First-principles data

We ran PBEsol on PtLi4 (Im-3m) and found that its ΔHf is -0.15 eV atom⁻¹.
We ran PBEsol on Al2NP (R3m) and found that its mean atomic volume is 14.9 Å³/atom.
When Sc3Fe2Ge3 (Cmcm) is calculated with PBE, the mean atomic volume is 16.7 Å³/atom.
We ran LDA on CoNiSi4 (R-3m) (+2% (10-10) biaxial strain, out-of-plane dimension fixed) and found that its calculated energy gap is 0.00 eV.
We ran LAK on NbZr3N4 (Cmmm) and found that its electronic density of states near the Fermi level (within about 0.2 eV) is 0.393 states/eV per atom.
When Li2GdIn (Fm-3m) is calculated with PET-OMat-S (machine-learned potential), the shear modulus (VRH average) is 31.13 GPa, the isotropic Young's modulus in the Voigt–Reuss–Hill (VRH) scheme is 74.38 GPa, the elastic tensor component C11 is 72.84 GPa, the elastic tensor component C12 is 24.46 GPa, the elastic tensor component C44 is 36.86 GPa and the νH is 0.195.
We ran PBE+D3(BJ) on SrAl2Si2 (P-3m1) and found that its electronic density of states near the Fermi level (within about 0.2 eV) is 0.107 states/eV per atom.
We ran PET-OMat-S (machine-learned potential) on Pt2GeSi (P21) and found that its frequency of the lowest Γ-point optical mode (negative values denote imaginary frequencies) is 59.68 cm-1.